DFT results

| compound | space group | functional | average distance from the Se site to its 4 nearest neighbors [Å] |
|---|---|---|---|
| ordered LiGaSe1.5Te0.5 | C2, no. 5 | PBEsol | 2.479 |